crystal; case; theory; remark; result
non-polar orthorhombic (Pbcn) HfO2 with Sc on 12.5% of the cation sites and W on 6.25% of the cation sites; stress-free, one quasi-random Hf26Sc4W2O64 cell; r2SCAN+rVV10; not checked against measurements; energy relative to the polar Pca21 phase 33.1 meV per formula unit
H on PtSi(011) (b < a < c), Si-terminated and precovered with 6.3 Cl adatoms/nm²; 1.58 nm² cell; optB88-vdW//rev-vdW-DF2; "the same calculation in rev-vdW-DF2 missed its lab check on clean surfaces; the surface itself rearranges"; "formation energy (against H2(g)) -0.02 eV; change in adsorption energy from the clean surface (positive if weaker) 0.62 eV"